## Mo3WSe8 (space group Cm)
r2SCANh results
remark: doubtful: it includes the strain energy of another functional's geometry
energy relative to the R3m ordering: 0.246 meV atom⁻¹

## AgInSe2 (space group P1)
OFR2 results
remark: doubtful: it includes the strain energy of another functional's geometry
energy relative to the R3m ordering: -26.65 meV atom⁻¹

## RaSrSTe (space group P2/m), Pm order with 67% unlike pairs
PET-MAD-S 1.6 (machine-learned potential) results
energy relative to the R3m ordering: 55.41 meV atom⁻¹

## TaTiNbW₄Cr (space group R3̄m), R-3m order with 100% unlike pairs
HSE12s results
remark: doubtful: it includes the strain energy of another functional's geometry
energy relative to the R3m ordering: -0.440 meV atom⁻¹

## Rb3NbSe3Te (space group Cm), Cm order with 53% unlike pairs
PBEsol results
energy relative to the R3m ordering: 0.000 meV atom⁻¹

## BaCaSeTe (space group P2/m), Pm order with 67% unlike pairs
PET-OMAD-S+D3(BJ) (machine-learned potential) results
energy relative to the R3m ordering: 27.49 meV atom⁻¹

## Ag3NbSeTe3 (space group R3m), Cm order with 50% unlike pairs
LDA results
remark: doubtful: it includes the strain energy of another functional's geometry
energy relative to the R3m ordering: -0.015 meV atom⁻¹

## Pb7Se3Te4 (space group R-3m), R-3m order with 29% unlike pairs
PBEsol results
energy relative to the R3m ordering: -0.048 meV atom⁻¹

## In₂AsSb (space group P4̄m2)
PET-OMat-S (machine-learned potential) results
energy relative to the R3m ordering: -3.728 meV atom⁻¹

## HgZnSe₂ (space group Ima2)
HSE06 results
energy relative to the R3m ordering: -6.543 meV atom⁻¹

## Rb₃K₂CuAsP (space group R3̄m), R-3m order with 0% unlike pairs
r2SCAN results
energy relative to the R3m ordering: 0.852 meV atom⁻¹

## Bi₃SbTe₆ (space group R3̄m), R-3m order with 0% unlike pairs
rev-vdW-DF2 results
energy relative to the R3m ordering: -0.360 meV atom⁻¹